Simulation summary

Task: estimate the DFT-PBEsol result for the (110) face of orthorhombic Al1 Sb1 (space group Cmcm, no. 63) (16.7 Å thick).
Answer: mean distance to the nearest neighbour 2.765 Å, distance between the film's outermost nuclei 15.48 Å and shortest distance between two atoms 2.712 Å

Task: estimate the DFT-PBE result for the (110) face of monoclinic B8 Mn1 V1 (space group P2/m, no. 10) (9.8 Å thick) (remark: doubtful).
Answer: mean distance to the nearest neighbour 1.777 Å, distance between the film's outermost nuclei 8.215 Å and shortest distance between two atoms 1.621 Å

Q: What does DFT-PBE give for the (100) surface of AlGaN2 (space group Pca21) (8.2 Å film)?
A: The mean distance to the nearest neighbour is 1.848 Å, the distance between the film's outermost nuclei is 6.347 Å and the shortest distance between two atoms is 1.775 Å.

Q: What does DFT-PBE give for the (010) face of monoclinic Al1 Ga1 Se3 (space group Cc, no. 9) (13.7 Å thick)?
A: The mean distance to the nearest neighbour is 2.390 Å, the distance between the film's outermost nuclei is 11.86 Å and the shortest distance between two atoms is 2.330 Å.

Q: What does DFT-PBE give for the (110) face of orthorhombic Co1 Fe2 Ni1 (space group Pmmm, no. 47) (4.1 Å thick)?
A: The mean distance to the nearest neighbour is 2.358 Å, the distance between the film's outermost nuclei is 2.201 Å and the shortest distance between two atoms is 2.342 Å.

Task: estimate the DFT-PBE result for a slab cut parallel to the (10-10) plane of N1 Zr1 (ca. 8 Å thick, outermost zirconium exchanged for tungsten).
Answer: mean distance to the nearest neighbour 2.186 Å, height between the outermost atoms 6.464 Å and distance from a replaced site to the nearest atom of the rest of the film 2.111 Å

Q: What does DFT-PBEsol give for the (100) face of tetragonal Al1 Cu1 Ni1 (space group I4mm, no. 107) (4.4 Å thick)?
A: The mean distance to the nearest neighbour is 2.436 Å, the distance between the film's outermost nuclei is 2.922 Å and the shortest distance between two atoms is 2.395 Å.

Task: estimate the DFT (r2SCAN) result for the (001) surface of α-PbF2 (space group Pnma) (11.5 Å film).
Answer: mean distance to the nearest neighbour 2.381 Å, distance between the film's outermost nuclei 9.700 Å and shortest distance between two atoms 2.269 Å

Q: What does PBE+D3(BJ) give for a two-dimensional crystal of monoclinic As1 Cl2 P1 Ti2 (space group Pm, no. 6) (1-layer slab)?
A: The mean distance to the nearest neighbour is 2.454 Å, the height between the outermost atoms is 3.100 Å, the lattice constant a is 3.440 Å and the lattice constant b is 5.957 Å.

Task: estimate the DFT (r2SCAN) result for the (001) face of rocksalt RbCl (space group Fm-3m, no. 225) (10.0 Å thick).
Answer: mean distance to the nearest neighbour 3.284 Å, distance between the film's outermost nuclei 6.578 Å and shortest distance between two atoms 3.279 Å

Task: estimate the DFT-PBEsol result for the (11-20) surface of Sc3InN4 (space group R-3m) (8.0 Å film).
Answer: mean distance to the nearest neighbour 2.137 Å, distance between the film's outermost nuclei 6.504 Å and shortest distance between two atoms 2.044 Å

Q: What does DFT-PBE give for the (001) face of monoclinic ordered Ge0.5Sn0.5O2 (space group P2_1/c, no. 14) (10.3 Å thick)?
A: The mean distance to the nearest neighbour is 1.883 Å, the distance between the film's outermost nuclei is 9.638 Å and the shortest distance between two atoms is 1.768 Å.

Task: estimate the DFT-PBEsol result for the (100) face of orthorhombic Pd1 Pt1 Sn8 (space group C222, no. 21) (12.9 Å thick).
Answer: mean distance to the nearest neighbour 2.701 Å, distance between the film's outermost nuclei 12.04 Å and shortest distance between two atoms 2.637 Å

Task: estimate the DFT-PBEsol result for the (110) face of Cu (7.6 Å thick).
Answer: mean distance to the nearest neighbour 2.465 Å, distance between the film's outermost nuclei 6.156 Å and shortest distance between two atoms 2.463 Å

Q: What does DFT-PBE give for the (100) face of orthorhombic Al4 As2 Ga1 P3 (space group Imm2, no. 44) (4.0 Å thick)?
A: The mean distance to the nearest neighbour is 2.333 Å, the distance between the film's outermost nuclei is 2.796 Å and the shortest distance between two atoms is 2.301 Å.

Task: estimate the DFT-PBEsol result for the (010) surface of Ni2GeSi (space group Pmc21) (5.6 Å film).
Answer: mean distance to the nearest neighbour 2.262 Å, distance between the film's outermost nuclei 4.079 Å and shortest distance between two atoms 2.225 Å

Task: estimate the DFT-PBEsol result for the (110) surface of MnAl (space group P4/mmm) (11.6 Å film).
Answer: mean distance to the nearest neighbour 2.565 Å, distance between the film's outermost nuclei 9.836 Å and shortest distance between two atoms 2.529 Å

Task: estimate the DFT-PBE result for the (010) face of orthorhombic Cr1 Te3 Zn2 (space group Imm2, no. 44) (19.8 Å thick).
Answer: mean distance to the nearest neighbour 2.656 Å, distance between the film's outermost nuclei 18.08 Å and shortest distance between two atoms 2.602 Å

Q: What does DFT-PBE give for the (010) face of orthorhombic ordered Nb0.5Ta0.5Si (space group Amm2, no. 38) (8.2 Å thick)?
A: The mean distance to the nearest neighbour is 2.601 Å, the distance between the film's outermost nuclei is 6.405 Å and the shortest distance between two atoms is 2.545 Å.

Q: What does DFT (r2SCAN) give for the (100) face of tetragonal As1 Cu2 (space group P4/nmm, no. 129) (9.4 Å thick)?
A: The mean distance to the nearest neighbour is 2.419 Å, the distance between the film's outermost nuclei is 7.842 Å and the shortest distance between two atoms is 2.383 Å.

Task: estimate the DFT (r2SCAN) result for the (100) surface of Cd5SSe4 (space group Imm2) (6.5 Å film).
Answer: mean distance to the nearest neighbour 2.564 Å, distance between the film's outermost nuclei 4.677 Å and shortest distance between two atoms 2.470 Å

Task: estimate the DFT-PBEsol result for the (100) surface of ThCo2Si2 (space group I4/mmm) (8.0 Å film).
Answer: mean distance to the nearest neighbour 2.354 Å, distance between the film's outermost nuclei 6.200 Å and shortest distance between two atoms 2.183 Å

Q: What does DFT-PBEsol give for the (11-20) surface of Li3AgPCl (space group R3m) (7.1 Å film)?
A: The mean distance to the nearest neighbour is 2.405 Å, the distance between the film's outermost nuclei is 6.554 Å and the shortest distance between two atoms is 2.329 Å.

Task: estimate the DFT-PBE result for the (010) face of monoclinic Ge1 N4 Si2 (space group P2_1/m, no. 11) (7.5 Å thick).
Answer: mean distance to the nearest neighbour 1.723 Å, distance between the film's outermost nuclei 6.575 Å and shortest distance between two atoms 1.620 Å

Task: estimate the DFT-PBEsol result for the (110) face of tetragonal Al2 Ni1 Ru1 (space group P4/mmm, no. 123) (10.5 Å thick).
Answer: mean distance to the nearest neighbour 2.487 Å, distance between the film's outermost nuclei 8.425 Å and shortest distance between two atoms 2.414 Å

Task: estimate the DFT-PBEsol result for the (010) surface of TaNbP2 (space group Imm2) (10.0 Å film).
Answer: mean distance to the nearest neighbour 2.461 Å, distance between the film's outermost nuclei 8.409 Å and shortest distance between two atoms 2.376 Å

Q: What does DFT-PBEsol give for a slab cut parallel to the (010) plane of Ni1 Si1 (ca. 8 Å thick, outermost nickel exchanged for cobalt)?
A: The mean distance to the nearest neighbour is 2.285 Å, the height between the outermost atoms is 6.385 Å and the distance from a replaced site to the nearest atom of the rest of the film is 2.229 Å.

Q: What does r²SCAN+D3(BJ) give for a sheet of Sb4Se3Te3 (space group Cm) (2 layers)?
A: The mean distance to the nearest neighbour is 2.908 Å, the height between the outermost atoms is 17.23 Å and the mean spacing of the layers is 10.10 Å.

Task: estimate the DFT (LDA) result for the (11-20) face of trigonal Fe1 Li1 S1 Se1 (space group P3m1, no. 156) (7.0 Å thick) (remark: doubtful).
Answer: mean distance to the nearest neighbour 2.199 Å, distance between the film's outermost nuclei 5.941 Å and shortest distance between two atoms 2.055 Å

Q: What does DFT-PBEsol give for the (110) surface of NaAgO (space group I4/mmm) (13.2 Å film)?
A: The mean distance to the nearest neighbour is 2.133 Å, the distance between the film's outermost nuclei is 11.09 Å and the shortest distance between two atoms is 2.031 Å.

Task: estimate the DFT-PBE result for a (100) film of ZrTiSi2 (about 8 Å thick (on the ordered crystal's own axes), with Ni for the outermost Ti).
Answer: mean distance to the nearest neighbour 2.471 Å, height between the outermost atoms 5.774 Å and distance from a replaced site to the nearest atom of the rest of the film 2.281 Å

Q: What does DFT (r2SCAN) give for the (010) face of monoclinic Al3 N1 P1 Sb1 (space group Cm, no. 8) (3.6 Å thick)?
A: The mean distance to the nearest neighbour is 2.024 Å, the distance between the film's outermost nuclei is 3.504 Å and the shortest distance between two atoms is 1.802 Å.